Calculated properties

r²SCAN gives V6GaSn [Pm-3] a quadrupole coupling size (Ga) of 4.82 MHz, a highest NQR line (Ga) of 2.41 MHz, a field gradient Vzz (Sn) of 1.57 ×10²¹ V/m² and a field gradient's asymmetry (Sn) of 0.00.